At the r2SCAN+rVV10 level, the reaction [C2H3O2]* + Zr(NMe2)4 → NMe2* + [C2H3O2]Zr(NMe2)3 (Zr(NMe2)4 = tetrakis(dimethylamido)zirconium) at a full inhibitor layer of acetic acid (bound by AcOH + OH* → C2H3O2* + H2O; 3.4 per nm²) on non-crystalline SiO2 with 4.1 surface OH groups per square nanometer (surface cell area 1.45 nm²) (remark: not checked against measurements; from a constrained structure, not a true saddle; one patch of a glass that a learned potential made; the slab has a lower form) shows an apparent activation energy relative to the separated reactants of -0.82 eV and an activation energy from the adsorbed state of 0.27 eV.
At the optB88-vdW//r2SCAN+rVV10 level, the reaction CoCp(CO)2 → Co(C5H5)(CO)* + CO* (CoCp(CO)2 = dicarbonyl(cyclopentadienyl)cobalt) at a full inhibitor layer of bis(dimethylamino)dimethylsilane (bound by SiMe2(NMe2)2 → SiC6H17N2* + ½ H2; 1.9 per nm²) on bare ruthenium(0001) (surface cell area 1.57 nm²) (remark: not checked against measurements; the inhibitors move aside, over an unknown barrier; the top may be a constrained point on the way into the layer) shows an apparent activation energy relative to the separated reactants of -0.34 eV.
At the optB88-vdW//r2SCAN+rVV10 level, the reaction Mo(PhEt)2 → C16H19Mo* + H* (by C-H scission; Mo(PhEt)2 = bis(ethylbenzene)molybdenum) at a full inhibitor layer of bis(dimethylamino)dimethylsilane (bound by SiMe2(NMe2)2 → SiC4H12N* + C2H6N*; 1.3 per nm²), less one molecule per cell, on bare W(110) (1.48 nm² cell) (remark: not checked against measurements; a structure isn't fully relaxed) shows an apparent activation energy relative to the separated reactants of -1.73 eV, a ΔETS = ETS(with inhibitor) − ETS(without inhibitor), best site on each surface of 1.16 eV and an E(adsorbed products) − E(separated reactants) of -2.75 eV.
According to optB88-vdW//r2SCAN+rVV10, the reaction [C11H19O2]* + Ru(EtCp)2 → EtCp* + [C11H19O2]Ru(EtCp) (Ru(EtCp)2 = bis(ethylcyclopentadienyl)ruthenium) at a full inhibitor layer of 2,2,6,6-tetramethyl-3,5-heptanedione (enol) (bound by Hthd + NH2* → C11H19O2* + NH3; 1.7 per nm²), less one molecule per cell, on amorphous Si3N4, surface groups: 4.3 NH2/nm² + 4.3 NH/nm² (surface cell area 1.16 nm²) (remark: not checked against measurements; from a constrained structure, not a true saddle; its edge-sharing tetrahedra may be unusually reactive; one patch of a glass that a learned potential made; the reference layer relaxed to a lower form; the slab has a lower form) has an apparent activation energy relative to the separated reactants of 5.93 eV.